Simulation summary

We ran PBEsol on cubic Sr<sub>6</sub>N<sub>2</sub>BiAs (No. 225) (remark: doubtful: the gap is so narrow that the bands may be inverted) and found that its direction-averaged hole mass m<sub>h</sub> (harmonic mean) is 0.146 m₀.
When Ni10AlGaAs2 (I4/mmm) is calculated with PBEsol, the ΔE<sub>f</sub> is -0.4 eV atom⁻¹.
As measured, unstrained CdS (wurtzite, P63mc) has a hole mass of 0.8 m_e. We ran PBEsol on zinc-blende cadmium(II) sulfide (No. 216) (+1% [110] uniaxial strain) and found that its direction-averaged hole mass m<sub>h</sub> (harmonic mean) is 0.294 m₀, its elastic strain energy is 0.385 meV per atom and its uniaxial stress (tension positive) is 0.499 GPa.
We ran r2SCANh on rhombohedral AcCuF<sub>6</sub> (No. 166) (remark: not the ground state) and found that its calculated bandgap is 2.9 eV.